When a neutral titanium antisite on the ruthenium site in Ba2TiRuO6 (space group P4/mmm) (relative to the pure elements, supercell of 40 atoms) is calculated with PBEsol, the E_form is -6.7 eV.
We ran optPBE-vdW on a neutral cobalt antisite on the palladium site in Zr4CoPd (space group P4/mcc) (relative to the pure elements, supercell of 24 atoms) (remark: doubtful: it includes the strain energy of another functional's geometry) and found that its E_form is 0.7 eV.
We ran PET-MAD-S 1.6 (machine-learned potential) on a neutral indium antisite on the gold site (site 4 of 4) in Au9CuIn2 (space group P4/mmm) (relative to the pure elements, supercell of 24 atoms) and found that its E_form is 0.0 eV.
When a neutral Sn vacancy (site 2 of 8) in Sn8Si7C (space group P1) (32-atom cell, from the pure elements) is calculated with vdW-DF3-opt1 (remark: doubtful: it includes the strain energy of another functional's geometry), the E_form is 1.4 eV.
When the neutral tin vacancy in Sc10Sn3Sb3 (space group P-62m) (relative to the pure elements, supercell of 32 atoms) is calculated with PBEsol, the E_form is 3.6 eV.
We ran HSE06 on the neutral indium vacancy in In2TiO5 (space group Cmcm) (relative to the pure elements, supercell of 48 atoms) and found that its E_form is 8.9 eV.
When the neutral tellurium vacancy (site 1 of 3) in Cd5ZnSe3Te3 (space group P3m1) (relative to the pure elements, supercell of 36 atoms) is calculated with PBEsol+D3 (remark: doubtful: it includes the strain energy of another functional's geometry), the E_form is 2.6 eV.
When a neutral O interstitial in CaSnBr4 (space group C2/m) (36-atom cell, from the pure elements) is calculated with r2SCAN+rVV10, the E_form is 0.2 eV.
When a neutral Y vacancy (next to 4 Se and 2 Te) in Y2TeSe (space group P4mm) (32-atom cell, from the pure elements) is calculated with r2SCAN+SOC (remark: doubtful: it includes the strain energy of another functional's geometry), the E_form is 1.1 eV.
We ran PET-OMat-S (machine-learned potential) on a neutral Hf-on-Pt antisite in HfPtNiZn (space group I-4m2) (32-atom cell, from the pure elements) and found that its E_form is 2.7 eV.
When the neutral carbon vacancy in Ge4SiC (space group I-4m2) (relative to the pure elements, supercell of 30 atoms) is calculated with PET-OMAD-S (machine-learned potential), the E_form is -1.0 eV.
We ran MS-PBEl on a neutral nitrogen interstitial defect in Sc2Pd2Pb (space group P4/mbm) (relative to the pure elements, supercell of 30 atoms) (remark: doubtful: it includes the strain energy of another functional's geometry) and found that its E_form is -0.1 eV.
We ran r²SCAN on a neutral hydrogen interstitial defect in Tl2HgSiTe4 (space group I-42m) (relative to the pure elements, supercell of 32 atoms) and found that its E_form is 0.9 eV.
We ran PBEsol on the neutral copper vacancy (site 2 of 2) in MgCu2P2O8 (space group P1) (relative to the pure elements, supercell of 26 atoms) and found that its E_form is 2.6 eV.
We ran r²SCAN on the neutral copper vacancy (6-fold site) in Mn3Cu3Se8 (space group R-3m) (relative to the pure elements, supercell of 28 atoms) and found that its E_form is 1.4 eV.
When a neutral Ir-on-Cu antisite in IrCuAl2 (space group Fm-3m) (32-atom cell, from the pure elements) is calculated with r2SCAN+rVV10+SOC, the E_form is -1.6 eV.
We ran LDA on a neutral Sb vacancy in Ge2BiSbSe5 (space group Cm) (36-atom cell, from the pure elements) (remark: doubtful: it includes the strain energy of another functional's geometry) and found that its E_form is 1.8 eV.
When a neutral Ba vacancy (site 2 of 2) in Ba3YHf2O9 (space group P-3m1) (30-atom cell, from the pure elements) is calculated with PET-OMAD-S (machine-learned potential), the E_form is 9.0 eV.
We ran HSE06 on the neutral iridium vacancy in Ti2Ir2Sn (space group P4/mbm) (relative to the pure elements, supercell of 30 atoms) (remark: doubtful: it includes the strain energy of another functional's geometry) and found that its E_form is 2.9 eV.
When a neutral antimony antisite on the palladium site (site 3 of 3) in La2Pd4Sb3As (space group P-4m2) (relative to the pure elements, supercell of 30 atoms) is calculated with PBEsol, the E_form is 2.9 eV.
We ran LDA on the neutral oxygen vacancy (site 2 of 2) in NaIO3 (space group Pnma) (relative to the pure elements, supercell of 40 atoms) (remark: doubtful: it includes the strain energy of another functional's geometry) and found that its E_form is 1.2 eV.
We ran AM05 on a neutral Cs vacancy (site 2 of 3) in Cs3RbTe2 (space group P-4m2) (24-atom cell, from the pure elements) (remark: doubtful: it includes the strain energy of another functional's geometry) and found that its E_form is 2.4 eV.
We ran LDA on a neutral Se-on-As antisite (site 2 of 2) in Y8As4PSe3 (space group R-3m) (32-atom cell, from the pure elements) (remark: doubtful: it includes the strain energy of another functional's geometry) and found that its E_form is -0.5 eV.
When a neutral hafnium antisite on the silicon site (next to 3 Hf, 1 Nb, 9 Si and 1 Ti) in Hf2TiNbSi8 (space group C222) (relative to the pure elements, supercell of 36 atoms) is calculated with rev-vdW-DF2 (remark: doubtful: it includes the strain energy of another functional's geometry), the E_form is 1.3 eV.